## amorphous InGaZnO_x (In/Ga/Zn molar ratio 5/1/3), O atom (bonded to 3 In and 1 Ga; to 2 In and 1 Ga without the defect; 2.98 Å from the defect) at an O vacancy (charge 0; the missing O was bonded to 3 In and 1 Ga; nearest metals In at 2.0 Å, In at 2.1 Å, In at 2.3 Å, Ga at 2.6 Å and In at 3.5 Å)
r²SCAN results
remark: such values missed their lab check; a learned potential made the glass; it may ionize in a larger cell
¹⁷O quadrupole coupling constant (C_Q): -2.93 MHz
η (EFG): 0.74

## amorphous InGaZnO_x (In/Ga/Zn molar ratio 4/2/3), O atom (bonded to 4 In; 2.84 Å from the defect) at an O vacancy (charge 0; the missing O was bonded to 3 In; nearest metals In at 1.5 Å, In at 2.1 Å, In at 2.5 Å, Zn at 2.8 Å and Zn at 3.3 Å)
HSE06 on r²SCAN geometries results
remark: such values missed their lab check; a learned potential made the glass
¹⁷O quadrupole coupling constant (C_Q): -3.16 MHz